Within r²SCAN+U, monoclinic Ca₂Cl₈PuTl (P2/m) is found to have an electrons per atom (filled shells, Tl 6s) of 2.0, a band centre from the valence band top (filled shells, Tl 6s) of -3.06 eV, an electrons per atom (filled shells, Tl 6p) of 0.7, an electrons per atom (filled shells, Pu 6d) of 1.7, an electrons per atom (filled shells, Pu 5f) of 5.2 and a band centre from the valence band top (filled shells, Pu 5f) of -0.67 eV.
Within DFT-r2SCAN, monoclinic Cu₂NiPt (C2/m) is found to have an electrons per atom (filled shells, Ni 3d) of 8.9, a band centre from the Fermi level (filled shells, Ni 3d) of -1.53 eV, an electrons per atom (filled shells, Pt 5d) of 9.1, a band centre from the Fermi level (filled shells, Pt 5d) of -3.67 eV, an electrons per atom (filled shells, Cu 3d) of 9.8 and a band centre from the Fermi level (filled shells, Cu 3d) of -2.63 eV.
Within DFT-r2SCAN, orthorhombic Ir₅Nb₂Ni (Amm2) is found to have an electrons per atom (filled shells, Nb 4d) of 4.2, a band centre from the Fermi level (filled shells, Nb 4d) of -3.44 eV, an electrons per atom (filled shells, Ni 3d) of 8.8, a band centre from the Fermi level (filled shells, Ni 3d) of -2.10 eV, an electrons per atom (filled shells, Ir 5d) of 7.9 and a band centre from the Fermi level (filled shells, Ir 5d) of -3.62 eV.
tetragonal Au₈Cu₄Y (I4/mmm) was studied in DFT-r2SCAN, where its electrons per atom (filled shells, Y 4d) equals 2.0, its band centre from the Fermi level (filled shells, Y 4d) equals -3.48 eV, its electrons per atom (filled shells, Cu 3d) equals 9.8, its band centre from the Fermi level (filled shells, Cu 3d) equals -2.67 eV, its electrons per atom (filled shells, Au 5d) equals 9.7 and its band centre from the Fermi level (filled shells, Au 5d) equals -4.70 eV.
Fe2Ir6Zn (P42/mnm) was studied in DFT-r2SCAN, where its electrons per atom (filled shells, Fe 3d) equals 6.5, its band centre from the Fermi level (filled shells, Fe 3d) equals -3.43 eV, its electrons per atom (filled shells, Ir 5d) equals 8.0, its band centre from the Fermi level (filled shells, Ir 5d) equals -3.56 eV, its electrons per atom (filled shells, Zn 3d) equals 10 and its band centre from the Fermi level (filled shells, Zn 3d) equals -7.25 eV.
orthorhombic B₅GaNi₁₂ (Immm) was studied in DFT-r2SCAN, where its electrons per atom (filled shells, B 2p) equals 2.7 and its band centre from the Fermi level (filled shells, B 2p) equals -5.44 eV.
Within DFT-r2SCAN, rhombohedral HfLa₂O₆Sr (R3) is found to have an electrons per atom (filled shells, La 5d) of 1.2, a band centre from the valence band top (filled shells, La 5d) of -1.97 eV, an electrons per atom (filled shells, La 4f) of 0.2, a band centre from the valence band top (filled shells, La 4f) of -1.06 eV, an electrons per atom (filled shells, Hf 5d) of 1.7 and a band centre from the valence band top (filled shells, Hf 5d) of -2.36 eV.
Within DFT-r2SCAN, rhombohedral In₂ScY₄ (R3̄m) is found to have an electrons per atom (filled shells, In 5p) of 2.7 and a band centre from the Fermi level (filled shells, In 5p) of -1.78 eV.
tetragonal Ba₂O₂Sb₃Sr₅ (I4/mmm) was studied in r²SCAN+rVV10, where its electrons per atom (filled shells, O 2p) equals 5.4 and its band centre from the Fermi level (filled shells, O 2p) equals -4.91 eV.
Within r²SCAN+rVV10, monoclinic NbTe₄Zr (C2/m) is found to have an electrons per atom (filled shells, Zr 4d) of 3.0, a band centre from the Fermi level (filled shells, Zr 4d) of -2.79 eV, an electrons per atom (filled shells, Nb 4d) of 4.2, a band centre from the Fermi level (filled shells, Nb 4d) of -2.71 eV, an electrons per atom (filled shells, Te 5s) of 1.8 and a band centre from the Fermi level (filled shells, Te 5s) of -11.35 eV.
Within r²SCAN+rVV10, tetragonal AsBi₂Y₃ (I4/mmm) is found to have an electrons per atom (filled shells, Y 4d) of 1.9, an electrons per atom (filled shells, Bi 6s) of 1.6, a band centre from the Fermi level (filled shells, Bi 6s) of -10.80 eV, an electrons per atom (filled shells, Bi 6p) of 3.8, a band centre from the Fermi level (filled shells, Bi 6p) of -2.24 eV and an electrons per atom (filled shells, As 4s) of 1.6.
monoclinic GeOSY₃ (P2₁/m) was studied in DFT-r2SCAN, where its electrons per atom (filled shells, Y 4d) equals 1.7, its band centre from the Fermi level (filled shells, Y 4d) equals -3.26 eV, its electrons per atom (filled shells, Ge 4s) equals 1.4, its band centre from the Fermi level (filled shells, Ge 4s) equals -8.35 eV, its electrons per atom (filled shells, Ge 4p) equals 3.3 and its band centre from the Fermi level (filled shells, Ge 4p) equals -1.92 eV.